{"formula": "tetragonal Ca2CdSnTe4", "sg": "#123", "xc": "r²SCAN+rVV10", "computed electronic band gap [eV]": 0.00}
{"formula": "monoclinic LiCdGaS3", "sg": "#9", "case": "start: r²SCAN", "xc": "GW (G0W0@r²SCAN)", "computed electronic band gap [eV]": 3.98}
{"formula": "monoclinic KS9", "sg": "#4", "xc": "r²SCAN+rVV10", "computed electronic band gap [eV]": 1.76}
{"formula": "monoclinic Zn2Be3Si5N10", "sg": "#7", "xc": "DD-r²SCANH with spin-orbit coupling", "computed electronic band gap [eV]": 7.21}
{"formula": "tetragonal Hg2TiTe4", "sg": "#82", "xc": "HSE06", "computed electronic band gap [eV]": 0.75}
{"formula": "triclinic AgAl23Sn12Te12", "sg": "#1", "xc": "HSEsol", "computed electronic band gap [eV]": 0.65}
{"formula": "rhombohedral Na3Ba3Ca3ScB6N12", "sg": "#160", "xc": "r²SCAN", "computed electronic band gap [eV]": 2.33}
{"formula": "monoclinic Ti16Os16Ir16Ga15Ge", "sg": "#8", "xc": "r²SCAN", "computed electronic band gap [eV]": 0.00}
{"formula": "rhombohedral SrBiNiTaO6", "sg": "#146", "xc": "HSE06", "computed electronic band gap [eV]": 3.87}
{"formula": "cubic tetracalcium trialuminate", "sg": "#217", "xc": "HSE06", "computed electronic band gap [eV]": 5.56}
{"formula": "orthorhombic BaYCuSe3", "sg": "#62", "xc": "DD-r²SCANH with spin-orbit coupling", "computed electronic band gap [eV]": 1.90}
{"formula": "cubic NiAl32Sb32", "sg": "#215", "xc": "HSE06", "computed electronic band gap [eV]": 1.21}
{"formula": "Ca5Ge2Se2S5", "sg": "P21/m", "xc": "r²SCAN", "computed electronic band gap [eV]": 0.82}
{"formula": "CrTa5Te4", "sg": "Cmmm", "xc": "r²SCAN+rVV10", "computed electronic band gap [eV]": 0.00}
{"formula": "monoclinic lead tellurite", "sg": "#15", "xc": "HSE06", "computed electronic band gap [eV]": 4.27}
{"formula": "trigonal Li4SrSi2S2", "sg": "#164", "xc": "HSE06", "computed electronic band gap [eV]": 1.34}